Computed values

surface-bound NO on the (321) facet of molybdenum, periodic surface cell of 1.11 square nanometres by optB88-vdW//rev-vdW-DF2 (remark: the surface itself rearranges; lies above a mixture of thinner and denser layers in rev-vdW-DF2) -> average adsorption energy per adsorbate at a coverage of 14.4 nm⁻² (negative if bound) -2.83 eV
adsorbed layer of CO on Si-terminated CoSi₂(111), periodic surface cell of 1.12 square nanometres by r2SCAN+rVV10//rev-vdW-DF2 (remark: not checked against measurements; at best metastable in rev-vdW-DF2; a forced packing, past saturation) -> average adsorption energy per adsorbate at a coverage of 13.5 nm⁻² (negative if bound) -0.73 eV
an adlayer of C6H6 on Al-terminated γ-TiAl(110), 1.37 nm² cell by RPBE//rev-vdW-DF2 (remark: not checked against measurements) -> average adsorption energy per adsorbate at a coverage of 0.7 nm⁻² (negative if bound) 0.19 eV, average adsorption energy per adsorbate at a coverage of 1.5 nm⁻² (negative if bound) 0.20 eV, average adsorption energy per adsorbate at a coverage of 2.2 nm⁻² (negative if bound) 0.19 eV, average adsorption energy per adsorbate at a coverage of 2.9 nm⁻² (negative if bound) 0.21 eV
adsorbed layer of CO on Si-terminated Mo₅Si₃(110), periodic surface cell of 1.01 square nanometres by r2SCAN+rVV10//rev-vdW-DF2 (remark: not checked against measurements; a forced packing, past saturation) -> average adsorption energy per adsorbate at a coverage of 12.9 nm⁻² (negative if bound) -0.84 eV, average adsorption energy per adsorbate at a coverage of 14.9 nm⁻² (negative if bound) -0.68 eV
(110) facet of CoAl, Al/Co-terminated, with adsorbed AlCl, periodic surface cell of 0.91 square nanometres by rev-vdW-DF2 (remark: not checked against measurements) -> average adsorption energy per adsorbate at a coverage of 1.1 nm⁻² (negative if bound) -2.99 eV, average adsorption energy per adsorbate at a coverage of 6.6 nm⁻² (negative if bound) -3.11 eV, average adsorption energy per adsorbate at a coverage of 7.7 nm⁻² (negative if bound) -3.09 eV, average adsorption energy per adsorbate at a coverage of 8.8 nm⁻² (negative if bound) -2.99 eV, average adsorption energy per adsorbate at a coverage of 9.9 nm⁻² (negative if bound) -2.73 eV
surface-bound CH₂CHCHCH₂ on the (211) facet of iridium, periodic surface cell of 1.09 square nanometres by r2SCAN+rVV10//rev-vdW-DF2 -> average adsorption energy per adsorbate at a coverage of 0.9 nm⁻² (negative if bound) -3.80 eV, average adsorption energy per adsorbate at a coverage of 1.8 nm⁻² (negative if bound) -3.75 eV, average adsorption energy per adsorbate at a coverage of 2.7 nm⁻² (negative if bound) -3.32 eV, average adsorption energy per adsorbate at a coverage of 3.7 nm⁻² (negative if bound) -2.83 eV
an adlayer of cod on Cu(111), 1.41 nm² cell, cod: 1,5-cyclooctadiene by RPBE//rev-vdW-DF2 (remark: not checked against measurements) -> average adsorption energy per adsorbate at a coverage of 0.7 nm⁻² (negative if bound) 0.44 eV
an adlayer of C6H6 on Al-terminated Al3Ti(110), 1.4 nm² cell by RPBE//rev-vdW-DF2 (remark: not checked against measurements) -> average adsorption energy per adsorbate at a coverage of 0.7 nm⁻² (negative if bound) 0.19 eV, average adsorption energy per adsorbate at a coverage of 1.4 nm⁻² (negative if bound) 0.21 eV, average adsorption energy per adsorbate at a coverage of 2.1 nm⁻² (negative if bound) 0.22 eV